Simulation summary

Formula & Theory & Remark & Result \\
\hline
a-B0.65Y0.27Al0.08Ox & r2SCAN+rVV10 & a learned potential made the glass & density 3.288 g/cm³; Young's modulus 78.8 GPa; mean coordination of the cations 4.31; mean bond length 1.844 Å; formation energy -2.99 eV/atom \\
amorphous Fe60P25Ni15 & r²SCAN & a learned potential made the glass & density 7.140 g/cm³; mean coordination 12.0; mean bond length 2.535 Å; formation energy -0.180 eV/atom \\